Formula & Space group & System & Theory & Remark & Result \\
\hline
trigonal ordered GeS$_{0.5}$Se$_{0.5}$ & P3m1 & As$_\text{S}$ (site 1 of 3), substituted fraction x = 1/12 & PET-MAD-S 1.6 (machine-learned potential) & doubtful: it relaxed to a cell whose proportions differ from the given one's by over 8% & substitution energy 0.66 eV \\
tetragonal GaPt$_{2}$Ti$_{2}$Sb(110) surface & I$\bar{4}$2d & film 8.6 angstroms in thickness & TASK & doubtful: the gap is so narrow that the bands may be crossed or inverted & computed lowest direct bandgap 0.118 eV \\
NbMo2Al8 & C2/m & (100) surface, 13.6 Å film & r2SCAN+D3(BJ)-ATM+SOC & doubtful: it includes the strain energy of another functional's geometry & surface energy per unit area 2.43 J m⁻² \\
SnGe3 & P-6m2 & - & r2SCAN meta-GGA & - & cell length a 4.175 Å; cell parameter along the c axis 27.40 Å \\
NbCoP & Pnma & (010) surface, 7.1 Å film & r2SCAN meta-GGA & - & average DOS within approximately ±0.2 eV of the Fermi level 0.875 states/eV per atom \\
Ag4Si2SeSTe4 & Cm & - & HSE06 hybrid DFT & - & computed band gap 1.26 eV \\
rhombohedral MgCa$_{4}$Te$_{5}$ & R$\bar{3}$m & - & PET-MAD-S 1.6 (machine-learned potential) & - & elastic stiffness coefficient c$_{44}$ 31.00 GPa; Hill-averaged Poisson ratio 0.241; longitudinal wave velocity of the polycrystalline aggregate 4.189 km s⁻¹; speed of sound (shear waves, polycrystal) 2.447 km s⁻¹; Debye temperature Θ$_{D}$ from the average sound velocity 256.5 K \\
MgIn2SeSTe2 & P1 & - & PBE0-1/3 & - & B$_{0}$ 28 GPa \\
K2CoSnO4 & I-4 & - & PBEsol+DMFT & - & largest local d moment surviving at long times in the paramagnet 2.853 Bohr magnetons; maximum short-time (τ = 0) d-shell moment 2.884 Bohr magnetons \\
trigonal Al$_{2}$Cr$_{3}$WC$_{2}$(11$\bar{2}$0) surface & P3m1 & film 5.7 angstroms in thickness & HSE06 hybrid DFT & - & computed band gap 0.00 eV \\
Ag2SnTe3 & Fdd2 & Cl substituting for Te (site 1 of 3), 1 in 12 & TM & doubtful: it includes the strain energy of another functional's geometry & substitution energy -0.56 eV \\
orthorhombic AlNa$_{3}$As$_{2}$ & Ibam & Sn$_\text{As}$, substituted fraction x = 1/16 & DD-r2SCANH & doubtful: the result may have an error that comes from the set-up or the analysis & computed widest band gap in the vicinity of the Fermi level 1.104 eV \\